Computed values

We ran TASK on a neutral native Sr interstitial (Sr_i) in Au2Pd3Sr (space group P6/mmm) (36-atom simulation cell) and found that its N(E) within ~0.4 eV of EF is 0.377 states/eV per atom.

When silver indium selenide (AgInSe2) (space group R-3m) is calculated with DFT-LDA, the N(E) within ~0.4 eV of EF is 0.373 states/eV per atom.

We ran optPBE-vdW on a neutral vacant Se site (Va_Se) in PtSe2TaTe2 (space group P-3m1) (24-atom simulation cell) and found that its N(E) within ~0.4 eV of EF is 0.492 states/eV per atom.

We ran GGA-PBEsol on a neutral vacant La site (Va_La) in Al4LaPd2Ru (space group R-3m) (32-atom simulation cell) and found that its N(E) within ~0.4 eV of EF is 0.400 states/eV per atom.

We ran rVV10 on a Cu-on-Ti substitution (Cu_Ti) in titanium disulfide (TiS2) (space group P-3m1) (substituted fraction x = 1/9) and found that its N(E) within ~0.4 eV of EF is 0.333 states/eV per atom, its degree of spin polarisation around EF is 0.59 %, its cell spin magnetic moment is 1.488 μB and its maximum spin magnetic moment on a single atom is 0.349 μB.

We ran HSE06 hybrid DFT on a Zr-on-Y substitution (Zr_Y) (site 2 of 2) in BiC2Y4Zn (space group P-6m2) (substituted fraction x = 1/16) and found that its N(E) within ~0.4 eV of EF is 0.497 states/eV per atom.

When La3Bi2S (space group P-3m1) is calculated with HSE06 hybrid DFT, the N(E) within ~0.4 eV of EF is 0.293 states/eV per atom.

When Au2Bi3Cu4Sn3 (space group P3m1) is calculated with MS-B86bl, the N(E) within ~0.4 eV of EF is 0.412 states/eV per atom.